We ran r2SCAN+rVV10 with HSE06 band edges on a film of Ag2SiO3(001) on K2PtCl4(001) and found that its valence offset (film less substrate) is 0.61 eV and its conduction offset (film less substrate) is -0.44 eV. We ran HSE06 + spin-orbit coupling on an InxGa1−xAs (x = 0.8125)/InAs1−xPx (x = 0.1875) heterostructure, (001) orientation, at the in-plane lattice constant of GaSb and found that its electron barrier from the first layer into the second is 0.074 eV, its hole barrier from the first layer into the second is 0.098 eV, its calculated first layer's gap is 0.221 eV and its calculated second layer's gap is 0.393 eV. We ran r2SCAN+rVV10 on a Sr2SnS4(010)/Sb2Se3(100) junction and found that its work of separation is 0.34 J/m², its shortest distance across is 2.99 Å and its interface dipole is -0.39 eV. When a SrTe(100)/ThNiSn(100) junction is calculated with r2SCAN+rVV10, the work of separation is 1.35 J/m², the shortest distance across is 2.88 Å and the interface dipole is -0.93 eV. When F as an interstitial at the interface of SiO2 on Si(111), abrupt model (1.95×10¹⁴ per cm²) is calculated with hybrid DFT (HSE06) (remark: another sort of site lies lower; energies inside the insulator are largely the cost of charging the slab; an idealized interface; this method failed its lab check), the energy relative to the main interface site (as an interstitial, in the interior of Si) is 1.20 eV, the energy relative to the main interface site (as an interstitial, in the interface) is 0.00 eV and the energy relative to the main interface site (in place of O, in the interface) is -0.80 eV. We ran r2SCAN+rVV10 on P63/mmc PtSb(10-10) on Ibam SiSe2(010) (remark: this method failed a lab check: work of separation) and found that its work of separation is 0.27 J/m². When P in place of Ge or Si at the interface of NiSi0.5Ge0.5(010) on Si0.5Ge0.5(001) (0.81×10¹⁴ per cm²) is calculated with DFT (r2SCAN) (remark: the reference site may not be converged; an idealized interface; this method failed its lab check), the segregation energy (from the interior of Si0.5Ge0.5) is -0.99 eV and the segregation energy (from the interior of NiSi0.5Ge0.5) is -0.35 eV. We ran r2SCAN+rVV10 on 1L BiOBr in contact with Mo(110) and found that its unrelaxed work of separation is 0.695 J/m², its spacing is 2.581 Å, its work function of the contact is 4.797 eV and its change of vacuum level on adding the sheet is -0.583 eV.